DFT results

LDA on r2SCAN+rVV10 geometries predicts that a zero-bias MIM junction of FE Hf0.5Zr0.5O2(001) (Pca2_1) with Mo(110) on both sides (8 cation planes thick, ordered alloy, bcc Mo strained to fit the film, abrupt single-domain model, polarization counted from cubic fluorite, with 1/6 O removed for each outermost cation at its top interface, polarized away from the top interface) (remark: not checked against measurements) has a shift in the top-electrode electron injection barrier, referenced to the stoichiometric interface of 0.06 eV.
TASK on r2SCAN+rVV10 geometries gives a zero-bias MIM junction of FE Hf0.5Zr0.5O2(001) (Pca2_1) with W(110) on both sides (8 cation planes thick, ordered alloy, bcc W strained to fit the film, abrupt single-domain model, polarization counted from cubic fluorite, with 1/6 O removed for each outermost cation at its top interface, polarized away from the top interface) (remark: not checked against measurements) a shift in the top-electrode electron injection barrier, referenced to the stoichiometric interface of -0.07 eV.
TASK on r2SCAN+rVV10 geometries gives the TiN/o-Hf0.5Zr0.5O2/TiN stack in short circuit ((001)-oriented Pca2_1 film, Ti-terminated (111) electrodes) (single-domain ordered alloy with 8 cation layers, abrupt contacts to rock-salt TiN strained to the film's lattice, zero of polarization at cubic fluorite, polarized toward the top contact, where 1/6 O is added per outermost cation) (remark: not checked against measurements; sensitive to spin; the reference film became distorted at an interface) a shift in the top-electrode electron injection barrier, referenced to the stoichiometric interface of 0.39 eV.
LDA on r2SCAN+rVV10 geometries gives a shorted capacitor of polar (Pca21) Hf0.5Zr0.5O2 (111) between Ru(0001) electrodes (6 cation planes thick, ordered alloy, hcp Ru strained to fit the film, abrupt single-domain model, polarization counted from cubic fluorite, with 1/4 O removed for each outermost cation at its top interface, polarized toward the top interface) (remark: not checked against measurements) a shift in the top-electrode electron injection barrier, referenced to the stoichiometric interface of -0.14 eV.